Calculated properties

When the (100) surface of InGaTe3 (No. 5) (19.1 Å film) is calculated with WC (remark: doubtful: the cell's symmetry or starting geometry may have kept it from a lower structure), the electron affinity is 4.53 eV.

We ran r²SCAN on a neutral P self-interstitial (P_i) in In5AlP6 (No. 5) (36-atom cell) and found that its cell spin magnetic moment is 1 μ_B and its maximum spin magnetic moment on a single atom is 0.259 μ_B.

When the (11-20) surface of Y4N3 (No. 166) (3.5 Å film) is calculated with HSE, the N(E) within ~0.2 eV of EF is 0.478 states/eV per atom.

When Mg replacing Cu (MgCu) in Cu2CrGaO4 (No. 12) (1 in 8) is calculated with GGA-PBEsol (remark: doubtful: the moment doesn't fit the electron count, so bands are partly filled on this k-mesh), the cell spin magnetic moment is 0.882 μ_B and the maximum spin magnetic moment on a single atom is 2.463 μ_B.

We ran r²SCAN on Sc2Ga3AlN6 (No. 12) and found that its conduction-band effective mass is 0.60 m₀.

When a neutral Sn vacancy (VSn) in Ba2Ag4SnGe3 (No. 115) (40-atom cell, from the pure elements) is calculated with rVV10 (remark: doubtful: it includes the strain energy of another functional's geometry), the formation energy E_f is 0.89 eV.

We ran BEEF-vdW on the (100) surface of Pt5Cu2Ga (No. 55) (5.4 Å film) and found that its N(E) within ~0.2 eV of EF is 0.928 states/eV per atom.

When AlV3O6 (No. 8) is calculated with r²SCAN, the net magnetic moment μ is 0.60 μB/atom.

We ran GGA-PBEsol on the (100) surface of ordered AlP0.6As0.4 (No. 5) (17.6 Å film) and found that its valence band maximum below the vacuum level is 5.11 eV.

We ran rev-vdW-DF2 on Ag3PdZn2Si4 (No. 5) (remark: doubtful: it includes the strain energy of another functional's geometry) and found that its E_f is 0.13 eV per atom.

We ran GGA-PBEsol on IrCoNi2Al4 (No. 25) and found that its volume per atom is 12.1 Å^3/atom.

We ran HSE on La2Cu2Ga (C2/m) and found that its N(E) within ~0.4 eV of EF is 0.687 states/eV per atom.

We ran PET-OMat-S (machine-learned potential) on a neutral Mo vacancy (VMo) (site 1 of 3) in TiMo3C2N2 (No. 156) (32-atom cell, from the pure elements) and found that its formation energy E_f is 4.43 eV.

When hexagonal Mn3Ge (No. 194) is calculated with LDA (remark: doubtful: it includes the strain energy of another functional's geometry), the E_f is 0.39 eV per atom.

We ran HSE on the (001) surface of SrPtIn (P213) (14.0 Å film) and found that its calculated band gap is 0.00 eV.

We ran HISS on K6Na6Pt6SbTe11 (No. 8) and found that its calculated widest DOS gap near the Fermi level EF is 0.947 eV, its calculated energy gap between occupied and unoccupied states is 0.947 eV and its maximum spin magnetic moment on a single atom is 0.288 μ_B.